Simulation summary

With the study of a defect (r²SCAN, against HSE06's band edges), we obtain for Ca<sub>Al</sub> in ordered Al<sub>2</sub>CSe<sub>0.5</sub>S<sub>0.5</sub> in I-4 a defect formation energy E<sub>f</sub> (E<sub>F</sub> at midgap, most favorable chemical potentials) of 4.43 eV and a defect formation energy at mid-gap on the lowest-energy site under the most favorable growth conditions of 4.43 eV.
With r²SCAN+U, we obtain for Sr<sub>7</sub>Cu<sub>8</sub>InO<sub>16</sub> in I-4m2 a formation energy of -1.88 eV per atom.
With r²SCAN+rVV10, we obtain for C<sub>6</sub>H<sub>6</sub>ON<sub>2</sub>S<sub>2</sub> in P2<sub>1</sub> a net magnetization of 0.00 Bohr magnetons per atom.
With HSE06 with spin-orbit coupling where it matters, at 300 K, we obtain for IrSb<sub>2</sub> in P2<sub>1</sub>/c a HSE06 hole DOS mass of 0.87 m₀.
Calculations on the (20-1) surface of ScTeSe4 in C2/m with r²SCAN+rVV10 yield a surface energy of 0.21 J m-2.
With the study of doping limits (r²SCAN+rVV10, against HSE06's band edges), we obtain for ordered Cd<sub>0.75</sub>Zn<sub>0.25</sub>Se in I-42m an n-type dopability limit below the conduction-band minimum (CBM) of -0.70 eV and a p-type doping limit relative to the valence band maximum of -0.22 eV.
Calculations on Cu2Ga2TeS3 in C2 with HSE06 yield a formation energy of -0.62 eV per atom.
Calculations on Li<sub>Zn</sub> in CdZn<sub>2</sub>Se<sub>3</sub> in Cc with a hydrogen-like model (on r²SCAN+rVV10's band mass) (remark: a hydrogen-like estimate) yield a deepest defect transition level, from the nearer of the VBM and CBM of 0.08 eV and an acceptor transition level of the dopant relative to the valence-band maximum of 0.08 eV.